Relaxed structures from a DFT study of interstitial H near the interface of Al2O3 on Ge(001)

They can include metastable forms and reference structures, such as a clean host or a free molecule. Learned potentials proposed many of the starting structures, and made any amorphous part.

A periodic cell (Al104Ge192H9O180, charge -1), relaxed in HSE06:
485
Lattice="11.3521 11.3521 0 -11.3521 11.3521 0 0.9681 0.4424 29.8057" pbc="T T T"
O -2.82 8.741 0.073
O 8.532 8.74 0.071
Ge -6.341 10.558 0.435
Ge 5.012 10.559 0.428
Ge -9.295 13.307 0.521
Ge 2.056 13.308 0.521
Ge -6.967 15.587 0.48
Ge 4.384 15.588 0.478
Ge -0.755 4.88 0.742
Ge -3.889 12.778 0.675
Ge 7.462 12.778 0.667
Ge -0.756 16.231 0.742
Ge 1.076 6.555 0.808
Ge -3.884 7.451 0.818
Ge 1.075 17.906 0.806
Ge -3.883 18.802 0.817
Ge -1.476 9.709 0.86
Ge -1.476 21.06 0.859
Ge 0.307 3.044 1.932
Ge -8.012 11.653 1.897
Ge 3.341 11.652 1.893
Ge -5.381 14.295 1.918
Ge 5.972 14.293 1.911
Ge 0.307 14.395 1.933
Ge 3.076 5.754 1.956
Ge -5.51 8.802 1.987
Ge 5.841 8.804 1.982
Ge 3.075 17.105 1.954
Ge -2.506 5.854 2.1
Ge 0.247 8.485 2.071
Ge -2.507 17.206 2.1
Ge 0.245 19.836 2.071
Ge -2.572 11.429 2.174
Ge 8.776 11.428 2.167
Ge -9.599 10.125 3.225
Ge 1.756 10.126 3.225
Ge -6.884 7.263 3.332
Ge 4.47 7.267 3.33
Ge -1.07 1.558 3.379
Ge -4.019 4.411 3.361
Ge -1.064 12.911 3.386
Ge -4.018 15.767 3.367
Ge 1.763 4.323 3.469
Ge -4.012 10.022 3.538
Ge 7.341 10.021 3.534
Ge -6.725 12.953 3.492
Ge 4.629 12.953 3.486
Ge 1.763 15.676 3.469
Ge -1.168 7.242 3.617
Ge -1.167 18.592 3.617
Ge -2.552 2.984 4.778
Ge -5.418 5.856 4.778
Ge 5.936 5.867 4.78
Ge -8.27 8.688 4.769
Ge 3.085 8.69 4.77
Ge -10.998 11.49 4.777
Ge 0.367 11.492 4.782
Ge -2.551 14.336 4.781
Ge 0.314 5.762 4.873
Ge -5.37 11.5 4.912
Ge 5.98 11.498 4.906
Ge -8.188 14.311 4.909
Ge 3.164 14.306 4.904
Ge 0.311 17.109 4.875
Ge -2.58 8.664 4.973
Ge -2.584 20.014 4.97
Ge 1.699 7.252 6.244
Ge -6.834 10.064 6.239
Ge 4.521 10.066 6.241
Ge 1.698 18.602 6.242
Ge -1.138 4.371 6.253
Ge -4.009 7.206 6.294
Ge -1.095 10.117 6.253
Ge -9.627 12.882 6.275
Ge -3.931 12.928 6.276
Ge 1.734 12.887 6.286
Ge 7.42 12.925 6.271
Ge -1.138 15.72 6.259
Ge -6.784 15.791 6.254
Ge 4.561 15.784 6.256
Ge -4.003 18.561 6.305
Ge -1.099 21.461 6.255
Ge 0.283 2.965 7.674
Ge -2.546 5.796 7.679
Ge 3.136 5.84 7.67
Ge -5.418 8.654 7.674
Ge 0.277 8.658 7.677
Ge 5.935 8.664 7.682
Ge -8.224 11.464 7.686
Ge -2.489 11.532 7.696
Ge 3.142 11.465 7.697
Ge 8.839 11.514 7.696
Ge 0.272 14.306 7.682
Ge 5.979 14.35 7.676
Ge -5.357 14.376 7.674
Ge -2.557 17.131 7.688
Ge 3.131 17.187 7.672
Ge 0.274 20.002 7.68
Ge -1.111 1.571 9.124
Ge -3.943 4.385 9.103
Ge 1.71 4.403 9.088
Ge -1.149 7.237 9.113
Ge 4.537 7.249 9.102
Ge -3.957 10.079 9.051
Ge 1.701 10.066 9.089
Ge 7.387 10.078 9.091
Ge -6.798 12.921 9.055
Ge 4.563 12.908 9.101
Ge -3.897 15.694 9.142
Ge 1.696 15.755 9.084
Ge -1.145 18.567 9.109
Ge 4.527 18.602 9.101
Ge 1.705 21.405 9.088
Ge -1.148 12.969 9.161
Ge 6.003 5.823 10.447
Ge 3.105 2.942 10.511
Ge 0.298 5.823 10.536
Ge 3.092 8.645 10.506
Ge 8.783 8.644 10.532
Ge -2.576 8.666 10.535
Ge -5.38 11.497 10.457
Ge 0.312 11.514 10.486
Ge 6.006 11.517 10.544
Ge 11.677 11.498 10.502
Ge 3.091 14.297 10.512
Ge 8.808 14.323 10.543
Ge 5.987 17.186 10.467
Ge 3.087 19.987 10.52
Ge 0.281 17.15 10.552
Ge -2.682 14.177 10.677
Ge 4.56 4.423 11.813
Ge 4.562 15.75 11.819
Ge -1.09 4.355 11.949
Ge -6.838 10.086 11.853
Ge -1.113 10.127 11.881
Ge 4.508 10.082 11.874
Ge 10.229 10.115 11.878
Ge -1.139 15.658 11.904
Ge 1.694 1.528 12.003
Ge -4.005 7.221 11.96
Ge 7.348 7.209 11.956
Ge 1.689 7.273 11.982
Ge 1.682 12.882 12.001
Ge 7.438 12.913 12.017
Ge 1.681 18.61 11.976
Ge -4.214 12.631 12.301
H -5.216 11.649 13.21
Ge -2.513 5.788 13.324
Ge 3.164 5.777 13.256
Ge -5.482 8.681 13.307
Ge 5.862 8.662 13.304
Ge 5.937 14.403 13.311
Ge -2.502 17.128 13.311
Ge 3.177 17.129 13.261
Ge 0.263 8.773 13.355
Ge -8.202 11.434 13.39
Ge 3.134 11.436 13.394
Ge 8.952 11.509 13.419
Ge -5.45 14.473 13.355
Ge 0.268 20.128 13.359
Ge 0.215 2.882 13.462
Ge -2.347 11.479 13.479
Ge 0.2 14.244 13.451
Ge -3.993 10.083 14.626
Ge 7.344 10.097 14.596
Ge 1.798 15.671 14.645
Ge 1.814 4.308 14.661
Ge -1.167 7.318 14.696
Ge -6.69 12.846 14.719
Ge 4.644 12.855 14.718
Ge -1.174 18.672 14.682
Ge 4.475 7.197 14.754
Ge -3.872 15.697 14.788
Ge 7.466 15.678 14.777
Ge 4.486 18.558 14.751
Ge 1.641 10.152 14.918
Ge 1.651 21.51 14.914
Ge 10.13 12.982 15.139
Ge -1.202 12.993 15.152
Ge 0.422 5.895 15.824
Ge 0.416 17.258 15.827
Ge -5.085 6.051 16.003
Ge 6.273 6.062 16.001
Ge 8.545 8.59 16.038
Ge -4.903 11.844 15.994
Ge 6.442 11.852 15.973
Ge -2.812 8.566 16.057
Ge -8.241 14.116 16.124
Ge 3.102 14.149 16.11
Ge 2.784 8.358 16.156
Ge 2.79 19.713 16.153
Ge -3.42 13.825 16.381
Ge 7.93 13.825 16.384
Ge 0.576 0.438 16.572
Ge 0.579 11.795 16.575
O -3.883 7.216 16.708
O 7.443 7.271 16.687
O 1.505 7.065 16.822
O 1.505 18.421 16.822
H -0.3 5.222 17.009
H -0.303 16.579 17.011
O 1.754 1.905 17.107
O 1.778 13.259 17.1
H 5.923 11.478 17.348
O -2.238 9.465 17.409
O 9.093 9.5 17.39
H -5.393 11.52 17.394
O -4.973 14.49 17.385
O 6.386 14.489 17.383
O -7.757 9.11 17.472
O 3.592 9.112 17.471
O 3.573 3.539 17.661
O 5.787 5.845 17.726
O 3.586 14.894 17.652
O 5.773 17.188 17.726
O 0.357 10.997 18.087
O -2.646 13.681 18.06
O 8.709 13.674 18.058
O 0.353 22.339 18.08
O -4.866 9.144 18.209
O 6.478 9.164 18.226
Al -6.104 15.571 18.4
Al 5.249 15.566 18.402
Al -4.744 7.338 18.546
Al 6.602 7.354 18.546
Al 1.841 3.145 18.575
Al 0.98 6.752 18.579
Al 1.844 14.494 18.575
Al 0.987 18.102 18.579
Al -6.559 9.168 18.69
Al 4.782 9.174 18.695
O 1.681 5.088 18.812
O 1.686 16.436 18.806
O 0.058 3.059 18.987
Al -3.002 9.356 19.003
Al 8.352 9.364 18.996
Al -4.305 13.757 18.979
Al 7.051 13.75 18.978
O 0.06 14.407 18.983
O 1.251 8.317 19.185
O -5.571 12.624 19.237
O 5.794 12.604 19.214
O 1.257 19.665 19.191
O -0.606 6.2 19.333
O -0.603 17.55 19.328
O -3.215 7.565 19.41
Al 0.338 9.774 19.379
O -3.211 18.922 19.393
Al 0.344 21.123 19.377
Al -1.487 13.572 19.535
Al 9.867 13.573 19.538
O -6.287 7.67 19.577
O 5.059 7.674 19.577
O -4.751 15.293 19.738
O 6.597 15.284 19.739
O 4.363 4.773 19.831
O 4.364 16.119 19.832
O -1.288 20.506 19.838
O -1.29 9.157 19.855
O -6.89 10.385 19.927
O 4.455 10.389 19.932
Al -0.152 4.575 20.03
Al -0.153 15.924 20.026
O -3.642 10.649 20.055
O 7.719 10.648 20.059
O 2.488 3.01 20.23
Al -5.324 11.283 20.223
Al 6.033 11.274 20.217
O 2.491 14.358 20.228
Al 2.704 4.922 20.329
Al -1.566 7.427 20.334
O -3.24 13.231 20.344
O 8.114 13.231 20.345
Al 2.705 16.272 20.328
Al -1.566 18.779 20.326
O -1.083 12.049 20.557
O 10.271 12.05 20.559
O -1.588 3.735 20.679
O 1.36 10.687 20.696
O -1.587 15.086 20.675
O 1.363 22.039 20.692
O 2.951 6.569 21.085
Al -8.251 10.467 21.085
Al 3.097 10.468 21.09
Al -5.735 15.773 21.136
Al 5.617 15.77 21.138
O 2.952 17.92 21.083
O 1.058 4.958 21.281
Al 4.522 7.487 21.262
Al -2.797 11.661 21.346
Al 8.557 11.662 21.348
O 1.059 16.31 21.275
Al 4.525 18.838 21.261
Al 11.628 11.785 21.65
Al -2.952 14.467 21.597
Al 8.401 14.467 21.6
O 5.649 6.119 21.7
O -0.189 7.364 21.722
Al 0.273 11.786 21.651
O 5.65 17.469 21.7
O -0.192 18.715 21.716
O -2.578 6.966 21.826
O -2.58 18.321 21.817
Al 2.729 2.385 21.872
Al 1.391 6.601 21.924
Al 2.727 13.736 21.873
Al 1.39 17.955 21.918
O -7.836 8.983 22.003
O 3.515 8.983 22.006
O -5.093 11.502 21.998
O 6.258 11.503 21.994
O -7.901 11.996 22.012
O 3.448 11.997 22.016
O -5.108 8.5 22.116
O 6.244 8.502 22.114
O -6.785 14.643 22.064
O 4.567 14.64 22.065
O 0.976 1.883 22.326
Al -4.281 6.967 22.282
Al 7.07 6.969 22.281
O 0.973 13.237 22.325
O -4.09 15.564 22.333
O 7.26 15.563 22.334
O -2.541 13.021 22.568
O 8.811 13.022 22.57
O -2.85 10.334 22.673
O 8.502 10.335 22.675
Al -1.315 7.093 23.057
Al -4.591 9.862 23.103
Al 6.761 9.863 23.102
Al -6.449 11.937 23.062
Al 4.904 11.939 23.06
Al -1.318 18.445 23.052
O -0.076 10.882 23.154
O 11.278 10.881 23.152
O 2.581 3.239 23.498
O 2.579 14.591 23.498
O 1.704 6.69 23.585
O 1.702 18.043 23.58
Al -7.497 9.055 23.759
Al 3.856 9.057 23.761
Al -7.051 14.798 23.809
Al 4.3 14.796 23.811
O -6.242 10.365 23.87
O 5.111 10.367 23.869
Al 0.902 2.682 24.047
O -3.967 6.429 23.953
Al -1.59 10.241 23.961
Al 9.764 10.241 23.962
Al 0.9 14.034 24.047
O -3.963 17.782 23.951
Al -4.243 15.929 24.091
Al 7.107 15.928 24.093
O -0.974 5.777 24.234
O -1.348 8.449 24.174
O -0.976 17.129 24.229
O -1.348 19.8 24.171
O -6.525 13.166 24.311
Al -2.486 13.179 24.28
O 4.827 13.165 24.312
Al 8.867 13.18 24.282
O -1.055 2.885 24.42
O 4.427 7.586 24.391
O -1.055 14.236 24.42
O 4.425 18.936 24.39
O -6.05 16.113 24.525
O 5.3 16.111 24.526
O -8.763 10.012 24.635
O 2.589 10.013 24.637
Al 1.048 10.906 24.561
O -3.982 14.105 24.552
O 7.37 14.105 24.553
Al 1.048 22.258 24.559
Al 0.77 5.915 24.725
Al 0.768 17.268 24.721
O -4.218 9.107 24.831
O 7.134 9.107 24.83
O -2.322 11.557 24.982
O 9.031 11.556 24.982
O 1.318 1.226 25.051
O 1.318 12.578 25.052
O 0.872 4.23 25.176
O 0.869 15.583 25.175
Al -1.421 4.385 25.383
Al 4.896 6.329 25.438
Al -3.718 7.457 25.369
Al 7.635 7.457 25.368
Al -1.42 15.737 25.381
Al 4.896 17.681 25.438
O -0.136 10.057 25.579
O -0.137 21.409 25.576
O -3.198 4.695 25.661
O -3.198 16.048 25.659
Al -0.64 8.248 25.932
Al -0.64 19.6 25.93
O 0.664 6.978 26.136
Al -6.177 12.807 26.052
Al 5.176 12.806 26.053
O 0.664 18.33 26.132
O -4.772 11.718 26.167
O 6.581 11.717 26.167
Al -4.937 9.964 26.26
Al 6.416 9.964 26.26
Al -4.047 14.572 26.305
Al 7.305 14.572 26.306
O -2.314 7.628 26.402
Al -8.11 10.143 26.36
Al 3.241 10.143 26.361
O -2.313 18.98 26.401
O -5.018 6.873 26.468
O 6.335 6.873 26.467
O -7.636 11.929 26.462
O 3.716 11.93 26.463
O 2.752 3.093 26.674
O 3.761 5.87 26.719
Al -2.956 11.66 26.712
Al 8.397 11.659 26.712
O 2.751 14.446 26.673
O 3.761 17.222 26.719
Al -9.237 12.788 26.758
Al 2.115 12.789 26.759
O -5.681 14.306 26.812
O 5.672 14.305 26.813
O -6.479 9.599 26.945
O 4.873 9.599 26.944
O -2.832 13.481 26.874
O 8.522 13.48 26.872
Al 0.902 3.831 26.952
O -0.908 4.046 27.038
O 2.754 8.505 26.962
Al 0.9 15.184 26.951
O -0.909 15.399 27.038
O 2.754 19.857 26.96
O -9.666 10.967 27.216
O 1.686 10.968 27.217
Al 2.138 6.834 27.266
O -3.442 9.952 27.312
O 7.911 9.95 27.312
Al 2.137 18.187 27.264
Al -0.095 10.562 27.427
Al -0.094 21.914 27.426
O 0.572 2.159 27.477
O 0.571 13.512 27.478
Al 3.435 4.354 27.624
O -0.653 8.899 27.643
O -1.376 11.73 27.57
O 9.977 11.729 27.57
Al 3.433 15.707 27.624
O -0.652 20.25 27.641
Al 10.131 13.615 27.749
Al -1.222 13.616 27.751
O 1.757 5.09 27.86
Al -2.38 8.656 27.933
Al 8.973 8.655 27.931
O 1.755 16.443 27.859
Al -4.966 6.823 28.275
Al 6.386 6.823 28.275
Al 3.875 8.613 28.426
Al 3.875 19.965 28.425
O -3.36 7.462 28.898
H -5.807 10.507 28.887
H 5.544 10.508 28.881
O -5.127 16.548 28.881
O 6.226 16.548 28.881
O -3.359 18.813 28.897
O 2.544 7.322 28.969
Al -9.226 11.036 28.983
Al 2.126 11.037 28.984
O -8.774 12.712 28.998
O 2.578 12.713 28.998
O 2.543 18.674 28.968
O -6.111 7.793 29.057
O 5.243 7.795 29.057
H -0.37 5.034 29.177
H -0.37 16.385 29.177
O 0.413 10.775 29.29
O 0.413 22.126 29.289
O 3.945 3.769 29.368
O -8.059 9.923 29.438
O 3.293 9.924 29.438
O -1.781 13.943 29.402
O 9.573 13.944 29.4
O 3.945 15.122 29.366
O -4.063 12.102 29.692
O 7.288 12.103 29.682
